Simulation summary

Q: What does HSE06 give for silver incorporated on the silicon sublattice in β-N4Si3 (charge -1, spin 1, about Cs symmetry, nucleus: Si with 4 N at 1.69 to 1.74 Å, 3.19 Å from the atom with the most spin, mean of 2 alike) (remark: the isotropic part lacks core polarization)?
A: The ²⁹Si HFC A_xx (principal value of smallest magnitude) is 4.87 MHz, the median-magnitude eigenvalue of A(²⁹Si) is 7.17 MHz and the ²⁹Si principal hyperfine coupling constant of largest magnitude is 7.47 MHz.

Task: estimate the HSE06 result for an arsenic–beryllium defect pair (As_Si–Be_Si) in 4H-CSi (4H polytype, charge 0, spin 1/2, on the hexagonal site of Si and the quasi-cubic site of Si, about C1 symmetry, nucleus: Si with 4 C at 1.86 to 1.90 Å, 1.86 Å from the atom with the most spin, the 2nd highest in isotropic coupling's size of 3 such) (remark: the isotropic part lacks core polarization).
Answer: ²⁹Si HFC A_xx (principal value of smallest magnitude) 24.9 MHz, median-magnitude eigenvalue of A(²⁹Si) 26.0 MHz and ²⁹Si principal hyperfine coupling constant of largest magnitude 27.9 MHz

Task: estimate the HSE06 result for a gold–indium defect pair (Au_Si–In_Si) in diamond cubic Si (charge -1, spin 1/2, about Cs symmetry, nucleus: Si with 4 Si at 2.32 to 2.36 Å, 4.7 Å from the atom with the most spin, mean of 2 alike) (remark: the isotropic part lacks core polarization).
Answer: ²⁹Si HFC A_xx (principal value of smallest magnitude) -10.8 MHz, median-magnitude eigenvalue of A(²⁹Si) -10.9 MHz and ²⁹Si principal hyperfine coupling constant of largest magnitude -18.5 MHz